HSE06 hybrid DFT run on C7H2ClF3O2 (No. 14) finished: calculated lowest direct bandgap = 4.30 eV, calculated E_gap with SO coupling = 3.94 eV
HSE06 hybrid DFT run on Cu3 O4 Ti1 (No. 10) finished: calculated lowest direct bandgap = 2.11 eV
HSE06 hybrid DFT run on C3H4EuN4O3 (No. 14) finished: calculated lowest direct bandgap = 2.80 eV
HSE06 hybrid DFT run on Ag2 Cl4 Hg1 (No. 121) finished: calculated lowest direct bandgap = 2.54 eV, calculated E_gap with SO coupling = 2.49 eV, calculated smallest direct gap including spin–orbit coupling (SOC) = 2.49 eV
r²SCAN+rVV10 run on Ca1 Cl6 In1 Tm1 (No. 163) (remark: 4f levels left out) finished: calculated lowest direct bandgap = 4.09 eV
HSE06 hybrid DFT run on K1 O6 Ru2 (No. 162) finished: calculated lowest direct bandgap = 0.57 eV
HSE06 hybrid DFT run on Co1 O8 Pa2 Sn1 (No. 65) finished: calculated lowest direct bandgap = 4.30 eV, calculated E_gap with SO coupling = 4.08 eV
HSE06 hybrid DFT run on O24 P6 Sb3 V1 (No. 146) finished: calculated lowest direct bandgap = 2.94 eV, calculated E_gap with SO coupling = 2.93 eV
HSE06 hybrid DFT run on H5 K3 Ni1 (No. 127) finished: calculated lowest direct bandgap = 4.00 eV, calculated E_gap with SO coupling = 3.93 eV
GW (G0W0 from r²SCAN) run on BiTiNbO6 (P1) finished: calculated lowest direct bandgap = 4.18 eV, Z factor at the valence band edge = 0.76, quasiparticle weight at the conduction band minimum = 0.76, calculated E_gap with SO coupling = 3.88 eV, calculated smallest direct gap including spin–orbit coupling (SOC) = 4.07 eV
r2SCAN meta-GGA run on Cs3RbTl2F6 (C2/m) finished: calculated lowest direct bandgap = 4.50 eV, calculated E_gap with SO coupling = 4.17 eV
r²SCAN+rVV10 run on K2NpCl6 (C2/m) finished: calculated lowest direct bandgap = 1.79 eV, calculated E_gap with SO coupling = 1.66 eV
HSE06 hybrid DFT run on C5H5Cl2Ru (No. 15) finished: calculated lowest direct bandgap = 2.21 eV, calculated E_gap with SO coupling = 2.20 eV
HSE06 hybrid DFT run on Hf1 Na4 Te4 (No. 121) finished: calculated lowest direct bandgap = 2.99 eV, calculated E_gap with SO coupling = 2.74 eV, calculated smallest direct gap including spin–orbit coupling (SOC) = 2.87 eV
HSE06 hybrid DFT run on Rb2CaUTe4 (P2/m) finished: calculated lowest direct bandgap = 1.81 eV
GW (G0W0 from r²SCAN) run on Dy2Zn(SO4)2(TeO3)2 (P-1) (remark: 4f levels left out) finished: calculated lowest direct bandgap = 7.03 eV, Z factor at the valence band edge = 0.78, quasiparticle weight at the conduction band minimum = 0.83, calculated E_gap with SO coupling = 6.74 eV, calculated smallest direct gap including spin–orbit coupling (SOC) = 6.98 eV
HSE06 hybrid DFT run on C36H34CoN2O6 (No. 2) finished: calculated lowest direct bandgap = 2.84 eV
HSE06 hybrid DFT run on BaPuF5 (P4/mmm) finished: calculated lowest direct bandgap = 3.67 eV
r²SCAN+U run on KNa2CeBr6 (R3) finished: calculated lowest direct bandgap = 2.15 eV
HSE06 hybrid DFT run on Al2 Eu1 O8 Si2 (No. 165) finished: calculated lowest direct bandgap = 2.99 eV
HSE06 hybrid DFT run on Br6 Cs3 Ti1 (No. 15) finished: calculated lowest direct bandgap = 2.73 eV
HSE06 hybrid DFT run on Na3AsS4 (P-421c) finished: calculated lowest direct bandgap = 2.70 eV, calculated E_gap with SO coupling = 2.69 eV
HSE06 hybrid DFT run on Bi2 N1 Sb1 Sr6 (No. 14) finished: calculated lowest direct bandgap = 0.91 eV, calculated E_gap with SO coupling = 0.68 eV, calculated smallest direct gap including spin–orbit coupling (SOC) = 0.68 eV
HSE06 hybrid DFT run on Cs3NaHg2F8 (P-3m1) finished: calculated lowest direct bandgap = 4.74 eV, calculated E_gap with SO coupling = 4.63 eV, calculated smallest direct gap including spin–orbit coupling (SOC) = 4.65 eV
HSE06 hybrid DFT run on F6 Na2 Ti1 (No. 150) finished: calculated lowest direct bandgap = 7.23 eV, calculated E_gap with SO coupling = 7.21 eV
HSE06 hybrid DFT run on Ca1 Cs2 F4 (No. 139) finished: calculated lowest direct bandgap = 8.35 eV, calculated E_gap with SO coupling = 8.18 eV
GW (G0W0 from r²SCAN) run on Hg1 Mg2 S4 Zn1 (No. 121) finished: calculated lowest direct bandgap = 3.30 eV, Z factor at the valence band edge = 0.77, quasiparticle weight at the conduction band minimum = 0.80, calculated E_gap with SO coupling = 3.28 eV, calculated smallest direct gap including spin–orbit coupling (SOC) = 3.28 eV
HSE06 hybrid DFT run on Na3UTi2S6 (C2/m) finished: calculated lowest direct bandgap = 1.06 eV
HSE06 hybrid DFT run on F7 Mn2 Rb3 (No. 139) finished: calculated lowest direct bandgap = 5.21 eV
r²SCAN+rVV10 run on Fr1 Mg1 P1 (No. 129) finished: calculated lowest direct bandgap = 1.72 eV, calculated E_gap with SO coupling = 1.66 eV, calculated smallest direct gap including spin–orbit coupling (SOC) = 1.66 eV
HSE06 hybrid DFT run on F1 Mn5 O9 (No. 1) finished: calculated lowest direct bandgap = 2.31 eV
HSE06 hybrid DFT run on Al1 K3 O8 P2 (No. 12) finished: calculated lowest direct bandgap = 7.25 eV, calculated E_gap with SO coupling = 7.03 eV